Computed values

We ran LAK on r2SCAN geometries on a Zn atom (bonded to 4 O; 3.67 Å from the defect) at an O vacancy holding one H (charge -1; as H on metal; the missing O was bonded to 1 In, 1 Ga and 2 Zn; nearest metals Zn at 1.9 Å, Ga at 1.9 Å, In at 2.3 Å, Zn at 2.4 Å and Ga at 3.5 Å) in reduced-density amorphous InGaZnO4 (ρ = 5.53 g cm⁻³) (remark: such values missed their lab check; a learned potential made the glass; it may ionize in a larger cell; metals trap two of the electrons, and in HSE06 such forms are almost never as stable as charge +1) and found that its C_Q(⁶⁷Zn) is 19.9 MHz.
When polar Pca2₁ Hf0.5Zr0.5O2 containing Sc on 6.25% of cation sites together with compensating O-site vacancies on 1.56% of O sites (film orientation (001), +3% biaxial strain, Hf15Zr15Sc2O63 simulation cell, one quasi-random structure) is calculated with LDA (remark: not checked against measurements), the cell parameter a is 5.343 Å, the b is 5.146 Å and the lattice constant c is 4.931 Å.
When a surface Cu atom (bonded to 9 Cu, and to C and Cr of the adsorbate; level with the adsorbate-free surface's top heavy atom; one of 2 alike) beside reacted Cr(CO)6 (split into C5CrO5 (on Cu) and CO (on Cu)) on Cu(111) (clean surface) (adsorbed at a surface density of 1.14 × 10¹⁴ per cm²) is calculated with r2SCAN ΔSCF on r2SCAN+rVV10 geometries (remark: its lab check passed, but had no case like this; other products may be lower), the BE(Cu 2p3/2) relative to the Fermi edge with single-line experimental calibration is 932.78 eV, the E_B(Cu 2p3/2) − E_B(substrate Cu 2p3/2) is -0.03 eV, the initial-state contribution to the substrate-referenced copper 2p3/2 binding-energy shift is -0.04 eV and the final-state contribution to the Cu 2p3/2 core-level shift relative to the substrate peak is 0.01 eV.
When an ordered monolayer of the silanetriol C11H26O3Si (O-H* + R-Si(OH)3 → O-Si(OH)2R* + H2O, R = undecyl) on α-quartz SiO2(0001) with 9.7 geminal silanols per nm² (3.25 molecules per nm², 2 per cell) is calculated with rev-vdW-DF2 (remark: the silanes aren't cross-linked; includes a rearrangement of the surface), the tail gauche bond count is 0 per cell, the mean number of adsorbate–substrate bonds is 1 per molecule and the avg. bond length, adsorbate Si to substrate O is 1.67 Å.
When the gas-phase oxidative addition Ru(tmm)(CO)2 + HI → RuH(tmm)I(CO)2 (tmm: trimethylenemethane) is calculated with r2SCAN-D4//ωB97X-D3(BJ) (remark: the same calculation in ωB97M-V missed its lab check on transition metals' reaction enthalpies; a species has a lower, rearranged form; a species is a high-lying triplet, not what would really form), the enthalpy of reaction at 298 K is 12.8 kJ/mol.
We ran rev-vdW-DF2//r2SCAN+rVV10 on atomic F adsorbed on bare bixbyite In2O3(111) (adsorbate surface density 0.56 × 10¹⁸ m⁻²) (remark: not checked against measurements) and found that its E_ads (negative for stable adsorption) is -2.91 eV and its adsorption energy relative to ½ F2 is -1.73 eV.
We ran LDA on HfO2:(Gd,Ta) in the polar Pca2₁ phase, on 3.12% and 3.12% of cation sites respectively (no applied stress, random alloy modelled by one Hf30GdTaO64 SQS, single-domain, axis convention: 1 the longest axis, 3 parallel to P on the fluorite-referenced branch) (remark: not checked against measurements) and found that its C44 is 95 GPa, its C55 is 100 GPa and its C66 is 142 GPa.
We ran rev-vdW-DF2 with HSE06 band edges on Y on Pb's site in tetragonal PbTiO3 (P4mm) (with the pure elements as reservoirs) (remark: not checked against measurements) and found that its energy of defect formation with the Fermi level at the gap centre is -5.73 eV and its lowest-formation-energy charge state at midgap is 1 e.
We ran r2SCAN+rVV10 on the etch step *IrF + *F → IrF2(g) (the Ir is an adatom, and takes F from the terrace) on Ir(111) with 1.0 F per nm² on its terrace (1.02 nm² cell) (remark: not checked against measurements; a structure isn't fully relaxed) and found that its activation energy is 0.54 eV and its barrier for the reverse step, starting from the adsorbed products is 0.17 eV.
We ran r2SCAN with spin–orbit coupling + Boltzmann transport with a constant relaxation time on LaIrP (I41md) (r2SCAN structure) (remark: the same calculation in r2SCAN missed its lab check on Hall coefficients for a constant mean free path; a component's sign depends on the scattering that is assumed) and found that its low-field Hall coefficient R_0 for H ∥ a at T = 295 K is 2.56 ×10⁻¹⁰ m³/C, its ordinary Hall coefficient R_0 in the low-field limit (T = 295 K, H ∥ c, negative for electrons) is -0.866 ×10⁻¹⁰ m³/C and its direction-averaged ordinary low-field Hall coefficient R_H at 295 K (negative for electrons) is 1.42 ×10⁻¹⁰ m³/C.
When brookite TiO2 with 1 Al for Ti and 1 F for O in 8 formula units (most stable of the configurations tested, unstressed) is calculated with LDA (remark: the same calculation in r2SCAN+rVV10 missed its lab check; these methods wrongly put other TiO2 phases below rutile; the brookite cell's phonons weren't tested), the relative energy (rutile = 0) is -21.7 meV per formula unit.
We ran HSE06 on r2SCAN+rVV10 geometries on a free-standing ZrO2 slab (parent phase: cubic Fm-3m, orientation: (100), cation layers: 4) (clean surface) (remark: not checked against measurements; the film left that phase as it relaxed, and what it became depends on the search) and found that its surface excess energy per unit area relative to the parent crystal, averaged over both sides is 1.074 J/m², its ΔE_tot w.r.t. the bulk P21/c phase is 602.3 meV per cation and its absolute difference in E_vac between the top and bottom surfaces is 0.00 eV.
When an O vacancy near the interface of SiO2 on GaN(1-100) (1.4 Å into the amorphous SiO2 from interface 2, at a site bonded to 2 Si) is calculated with HSE06 (remark: one site in one model; a metastable level; this method missed its lab check; includes rebonding), the vertical charge transition level above the GaN VBM (charge 0 → +1) is -0.02 eV, the lattice relaxation energy following the vertical 0 → +1 transition is 1.19 eV and the configuration-coordinate difference ΔQ between the +1 and 0 charge states is 12.2 amu^½ Å.
We ran r2SCAN on an O atom (bonded to 3 Zn; 3.19 Å from the defect) at an O vacancy holding one H (charge -1; as H on metal; the missing O was bonded to 4 Zn; nearest metals Zn at 1.7 Å, Zn at 2.1 Å, Zn at 2.2 Å, Zn at 2.7 Å and Ga at 3.1 Å) in amorphous gallium zinc oxide with an atomic Ga:Zn ratio of 1:5 (remark: not checked against measurements; a learned potential made the glass; it may ionize in a larger cell; metals trap two of the electrons, and in HSE06 such forms are almost never as stable as charge +1; without the cell's charged background, about 0.2 eV higher per unit of positive charge; with the core hole its sign may differ) and found that its initial-state ΔBE(O 1s) vs. the O mean in the defect-free film is -0.76 eV and its initial-state ΔBE(O 1s) vs. the same atom without the defect is -0.04 eV.
We ran HSE06 on r2SCAN geometries on an O vacancy holding one H (charge 0; as H on metal; the missing O was bonded to 2 Ga and 1 Zn; nearest metals Ga at 1.6 Å, Ga at 1.8 Å, Zn at 2.2 Å, Ga at 2.9 Å and Ga at 3.1 Å) in amorphous Ga-Zn oxide (Ga:Zn = 5:1) (remark: not checked against measurements; a learned potential made the glass; it may ionize in a larger cell; this form is never the stable one in HSE06) and found that its standard deviation of the complete electron paramagnetic resonance line shape from hyperfine coupling to indium, gallium and hydrogen nuclei is 125.0 mT, its standard deviation of the complete electron paramagnetic resonance line shape from hyperfine coupling to all indium, gallium and hydrogen nuclei but the single largest contributor is 9.9 mT and its spin participation ratio (as a fraction of a cell of about 170 atoms) is 0.027.
When a lone Ru adatom on the W-alloyed Mo(110) surface, with W in 25% of top-layer sites is calculated with r2SCAN+rVV10 (remark: not checked against measurements; the added element's arrangement is assumed), the E_d (hopping, easiest direction) is 0.895 eV.